r²SCAN run on Lu4Te3S3O [C2] finished: average distance between S and its 4 nearest neighbours = 2.654 Å, average distance between O and its 4 nearest neighbours = 2.356 Å
HSE06 run on K4ZnBi2 [C2221], arsenic-on-bismuth substitution (AsBi), 1 of 8 replaced (remark: doubtful: it includes the strain energy of another functional's geometry) finished: substitution energy = -0.18 eV
PET-OMat-S (machine-learned potential) run on Pt4CoNiCu8 [P2/m] finished: bulk modulus K = 176 GPa
PBEsol run on SrCaAg [I4mm], neutral calcium monovacancy (VCa), 27-atom simulation cell finished: DOS within ~0.4 eV of E_F = 0.863 states/eV per atom
PBEsol run on MgAuF5 [P-1], neutral magnesium monovacancy (VMg), 28-atom simulation cell (remark: doubtful: the moment doesn't fit the electron count, so bands are partly filled on this k-mesh) finished: net μ_spin per cell = 1.333 Bohr magnetons, maximum local spin moment = 0.353 Bohr magnetons
r²SCAN run on Mg2Cd4ZnSe7 [R3m], neutral Mg vacancy (site 2 of 2), 42-atom cell finished: mean radial displacement of the defect's first coordination shell (positive outward) = -0.067 Å, largest displacement of a host atom = 0.257 Å
PBEsol run on TiRh8 [I4/mmm] finished: E_f = -0.26 eV atom⁻¹
HSE06+D3(BJ) run on BaBi2O4 [C2/m], 2D form, 2 ML finished: ionization potential (IP) = 5.32 eV